Formula & Symmetry & Case & Method & Remark & Result & lab value \\
\hline
Nb$_{2}$CN & Imma & - & vdW-DF & doubtful: it includes the strain energy of another functional's geometry & heat of formation -0.93 eV/atom & - \\
L12 LiAl$_{3}$ & - & - & PBEsol+D3(BJ) & - & frequency of the lowest Γ-point optical mode (negative values denote imaginary frequencies) 228.6 1/cm & - \\
M'-YTaO4 & P2/c & +1% uniaxial strain along [010] & PET-OMat-S (machine-learned potential) & - & strain energy 0.390 meV per atom; applied uniaxial stress (σ > 0 for tension) 0.945 GPa & - \\
AlH3 & Pnnm & -1% uniaxial strain along [100] & DFT (PBEsol) & - & strain energy 0.255 meV per atom; applied uniaxial stress (σ > 0 for tension) -0.719 GPa & - \\
hcp Mg & - & - & LDA (VWN) & doubtful & average Fermi velocity 9.578 10⁵ m/s & - \\
PbHgS2 & R-3m & - & AM05 & - & heat of formation -0.22 eV/atom & - \\
TiNiSi$_{4}$ & P4/mmm & - & MACE-MPA-0 (machine-learned potential) & without LO-TO splitting & highest-frequency Γ mode without LO–TO splitting 344 1/cm & - \\
WReO$_{6}$ & P4/mmm & -3.6% equibiaxial strain in (001) & DFT (PBEsol) & - & electronic density of states near the Fermi level (within about 0.2 eV) 0.161 states/eV per atom; strain energy 88.85 meV per atom; average in-plane stress (σ$_{xx}$ + σ$_{yy}$)/2 (tensile > 0) -31.36 GPa & - \\
SrHfRu$_{2}$Ge$_{2}$ & Pmn2$_{1}$ & - & DFT (PBEsol) & - & electronic density of states near the Fermi level (within about 0.4 eV) 0.600 states/eV per atom & - \\
CdZnSiO4 & Imma & - & HSE06@PBE & - & calculated smallest direct gap 3.361 eV & - \\
cubic AlAs & - & - & hybrid DFT (HSE06) & - & calculated smallest direct gap 2.937 eV & smallest direct gap 3.02 eV (300 K) \\
H4GaNF4 & I4/mcm & - & PBE0 & - & calculated band-gap energy 8.23 eV & - \\
WPCl & - & two-dimensional crystal & DFT (PBEsol) & doubtful & electron affinity (EA) 5.55 eV & - \\
Ca$_{2}$F$_{3}$Cl & R3m & - & DFT (PBEsol) & doubtful & harmonic mean of the directional hole effective masses 1.866 mₑ & - \\
TiPtS2Se2 & P2/m & - & rev-vdW-DF2 & doubtful: the gap is so narrow that the bands may be inverted & conduction-band effective mass 0.33 mₑ & - \\
Cs$_{2}$RbYF$_{6}$ & Fm-3m & - & DFT (r2SCAN) & doubtful & harmonic mean of the directional hole effective masses 2.112 mₑ & - \\